| formula | system | functional | remark | ⁶⁷Zn quadrupolar coupling constant C_Q [MHz] | quadrupolar asymmetry |
|---|---|---|---|---|---|
| a-InGaZnO4 at a low density of 5.24 g/cm³ | Zn atom (bonded to 4 O at 1.94 to 2.00 Å), pristine, quenched model 7 | DFT-r2SCAN | such values missed their lab check; a learned potential made the glass | -10.0 | 0.65 |